{"compound": "NiSe2", "space_group": "C2/m", "method": "r2SCAN", "shortest distance from Ni to its first shell of neighbours [Å]": 2.388, "longest distance from Ni to its first shell of neighbours [Å]": 2.510}
{"compound": "Fe3Co2Ni7", "space_group": "C2", "method": "PBEsol", "shortest distance from Ni to its first shell of neighbours [Å]": 2.452, "longest distance from Ni to its first shell of neighbours [Å]": 2.479}